Computed values

## amorphous Bi58W18Nb12Ta12 oxide
r2SCAN+rVV10 results
remark: a learned potential made the glass
density: 7.52 g/cm³

## a-AgAsSbSe (atomic ratio Ag:As:Sb:Se = 15:15:20:50)
r2SCAN+rVV10 results
remark: a learned potential made the glass
density: 5.58 g/cm³

## a-Zn32.5In10.4W2.3O54.9
r2SCAN+rVV10 results
remark: a learned potential made the glass
density: 6.048 g/cm³
Young's modulus: 89.135 GPa
mean coordination of the cations: 4.521
mean bond length: 2.023 Å
formation energy: -1.656 eV/atom

## a-GeTe (atomic ratio Ge:Te = 34:66)
a learned potential results
density: 5.308 g/cm³
number density: 29.350 atoms/nm³
mean coordination: 2.797

## amorphous Si59Al25La16 oxynitride with 27% N
r2SCAN+rVV10 results
remark: a learned potential made the glass
density: 3.49 g/cm³

## a-GaGeTe (atomic ratio Ga:Ge:Te = 5:18:77)
r2SCAN+rVV10 results
remark: a learned potential made the glass
density: 5.50 g/cm³

## amorphous As30Sb20Se26.5Te23.5
a learned potential results
density: 5.174 g/cm³
number density: 31.878 atoms/nm³
mean coordination: 2.682

## a-Si28.8Al5.5O65.8
r2SCAN+rVV10 results
remark: a learned potential made the glass
density: 2.311 g/cm³
Young's modulus: 69.150 GPa
mean coordination of the cations: 4.000
mean bond length: 1.639 Å
formation energy: -2.974 eV/atom

## a-GeTeSeS (atomic ratio Ge:Te:Se:S = 24:27:29:20)
r2SCAN+rVV10 results
remark: a learned potential made the glass
density: 4.269 g/cm³
Young's modulus: 17.330 GPa
mean coordination: 2.500
mean bond length: 2.425 Å
formation energy: -0.131 eV/atom

## amorphous In87Zn13 oxide
r2SCAN+rVV10 results
remark: a learned potential made the glass
density: 6.79 g/cm³

## a-Zn33.3Mg8.2In6.8O51.7
r2SCAN+rVV10 results
remark: a learned potential made the glass
density: 5.355 g/cm³
Young's modulus: 97.127 GPa
mean coordination of the cations: 4.309
mean bond length: 2.011 Å
formation energy: -1.775 eV/atom

## a-Si24Zn14.1O62
r2SCAN+rVV10 results
remark: a learned potential made the glass
density: 3.128 g/cm³
Young's modulus: 65.381 GPa
mean coordination of the cations: 4.018
mean bond length: 1.755 Å
formation energy: -2.562 eV/atom